Computed values

Y3Ta3OsIr4PtSb6 [Pmm2] | r²SCAN | density: 11.54 g/cm³ | energy above the convex hull of competing phases: 24 meV per atom | cohesive energy: 6.06 eV atom⁻¹
AlAs [Pbam] | r²SCAN | density: 3.63 g/cm³ | energy above the convex hull of competing phases: 43 meV per atom | cohesive energy: 3.81 eV atom⁻¹ [experiment: AlAs (F-43m): cohesive energy = 178.9 kcal/mol; AlAs (zincblende, F-43m): density = 3.76 g/cm³]
Na3Li2Cu3Ti4O12 [P-1] | r²SCAN+U | density: 4.21 g/cm³ | energy above the convex hull of competing phases: 2 meV per atom
TiW18O38 [P3] | r²SCAN | density: 10.59 g/cm³ | energy above the convex hull of competing phases: 16 meV per atom | cohesive energy: 6.64 eV atom⁻¹
HfPdGe [F-43m] | r²SCAN | density: 10.46 g/cm³ | energy above the convex hull of competing phases: 82 meV per atom | cohesive energy: 5.56 eV atom⁻¹
Ge3SiO8 [P21/c] | r²SCAN | density: 5.78 g/cm³ | cohesive energy: 5.29 eV atom⁻¹
Si4As2O11 [P1] | r²SCAN | density: 2.71 g/cm³ | energy above the convex hull of competing phases: 34 meV per atom | cohesive energy: 5.75 eV atom⁻¹
3R-NbS2 | vdW-DF3-opt2 | density: 4.55 g/cm³ | energy above the convex hull of competing phases: 10 meV per atom | electronic DOS g(EF): 0.94 per eV per atom [experiment: density = 4.4 g/cm³ (rhombohedral, 298 K)]
AlN [Pbam] | r²SCAN | density: 3.25 g/cm³ | energy above the convex hull of competing phases: 10 meV per atom | cohesive energy: 5.81 eV atom⁻¹ [experiment: AlN (P63mc): cohesive energy = 267 kcal/mol, or 5.79 eV per atom; AlN (hexagonal, P63mc): density = 3.25 g/cm³ (293 K)]
CoNiPt [P3_112] | r²SCAN | density: 13.98 g/cm³ | energy above the convex hull of competing phases: 29 meV per atom | cohesive energy: 5.11 eV atom⁻¹ | electronic DOS g(EF): 0.81 per eV per atom
Zr4Al5C7 [P63/mmc] | r²SCAN+rVV10 | density: 5.03 g/cm³ | energy above the convex hull of competing phases: 43 meV per atom | cohesive energy: 6.66 eV atom⁻¹ | electronic DOS g(EF): 0.15 per eV per atom
K2MgTe2 [Ibam] | r²SCAN+rVV10 | density: 3.22 g/cm³ | energy above the convex hull of competing phases: -24 meV per atom | cohesive energy: 2.97 eV atom⁻¹
AgTe4 [C2] | r²SCAN+rVV10 | density: 6.59 g/cm³ | energy above the convex hull of competing phases: 21 meV per atom | cohesive energy: 2.64 eV atom⁻¹
CaNi4O8 [P21/m] | r²SCAN+U | density: 5.04 g/cm³
Nb2Ni3RhZn2 [Pn-3m] | r²SCAN | density: 9.18 g/cm³ | energy above the convex hull of competing phases: 75 meV per atom | cohesive energy: 4.67 eV atom⁻¹ | electronic DOS g(EF): 0.84 per eV per atom
Sr4Be6AlSi [P-6m2] | r²SCAN+rVV10 | density: 2.87 g/cm³ | energy above the convex hull of competing phases: 380 meV per atom | cohesive energy: 3.12 eV atom⁻¹ | electronic DOS g(EF): 0.40 per eV per atom
Cs5SnAs2P [Pnma] | r²SCAN+rVV10 | density: 4.49 g/cm³ | energy above the convex hull of competing phases: 3 meV per atom | cohesive energy: 2.47 eV atom⁻¹
Tl2InGaTe4 [P4/nbm] | r²SCAN+rVV10 | density: 7.20 g/cm³ | energy above the convex hull of competing phases: 6 meV per atom | cohesive energy: 3.00 eV atom⁻¹
monoclinic CuO [C2/c] | r²SCAN+U | density: 6.22 g/cm³ | energy above the convex hull of competing phases: 9 meV per atom [experiment: density = 6.4 g/cm³ (293 to 298 K)]
ZrNb2SbTe6 [I4/mmm] | r²SCAN+rVV10 | density: 7.81 g/cm³ | energy above the convex hull of competing phases: 67 meV per atom | cohesive energy: 4.32 eV atom⁻¹
Sb5Te4 [P-3m1] | r²SCAN+D4 | density: 6.59 g/cm³ | energy above the convex hull of competing phases: 64 meV per atom | electronic DOS g(EF): 0.43 per eV per atom
HgWS2 [P-6m2] | r²SCAN+rVV10 | density: 9.33 g/cm³ | energy above the convex hull of competing phases: 17 meV per atom | cohesive energy: 4.49 eV atom⁻¹
Lu3O4F [C2] | r²SCAN | density: 8.75 g/cm³ | cohesive energy: 6.99 eV atom⁻¹
rock salt YSb | r²SCAN+rVV10 | density: 5.92 g/cm³ | cohesive energy: 4.97 eV atom⁻¹ | electronic DOS g(EF): 0.111 per eV per atom [experiment: density = 5.97 g/cm³ (298 K), cohesive energy = 911 kJ/mol, or 4.72 eV per atom (heats of formation)]
RbBiF4 [Pnma] | r²SCAN | density: 6.41 g/cm³ | energy above the convex hull of competing phases: -8 meV per atom | cohesive energy: 3.87 eV atom⁻¹ [experiment: RbBiF4 (Fm-3m): density = 6.3 g/cm³]
Lu4Bi3 [I-43d] | r²SCAN+rVV10 | density: 11.44 g/cm³ | energy above the convex hull of competing phases: 79 meV per atom | cohesive energy: 4.41 eV atom⁻¹ | electronic DOS g(EF): 0.47 per eV per atom
CaB2C16 [Cmmm] | r²SCAN | density: 1.91 g/cm³ | energy above the convex hull of competing phases: 31 meV per atom | cohesive energy: 7.26 eV atom⁻¹ | electronic DOS g(EF): 0.00 per eV per atom
LaAgTi2O6 [R32] | r²SCAN | density: 6.22 g/cm³ | energy above the convex hull of competing phases: 48 meV per atom
LuAgMg2S4 [Cmmm] | r²SCAN | density: 4.93 g/cm³ | energy above the convex hull of competing phases: 54 meV per atom | cohesive energy: 4.35 eV atom⁻¹
La2IrO6 [P21/c] | r²SCAN | density: 7.12 g/cm³ | energy above the convex hull of competing phases: -31 meV per atom | cohesive energy: 6.03 eV atom⁻¹
Sc4ZrN5 [I4/m] | r²SCAN | density: 4.93 g/cm³ | energy above the convex hull of competing phases: -1 meV per atom | cohesive energy: 6.75 eV atom⁻¹ | electronic DOS g(EF): 0.15 per eV per atom
Cr3BeSiB4 [Imm2] | r²SCAN | density: 5.19 g/cm³ | energy above the convex hull of competing phases: 14 meV per atom | cohesive energy: 5.17 eV atom⁻¹ | electronic DOS g(EF): 0.28 per eV per atom